According to HSE, Rh substituting for Hf in monoclinic hafnium oxide (P2_1/c) (charge -2, spin 1/2, about C1 symmetry, nucleus: Hf with 7 O at 1.98 to 2.25 Å, 3.25 Å from the atom with the most spin) has a net spin on the atom (in its Voronoi cell) of 0.000 electrons.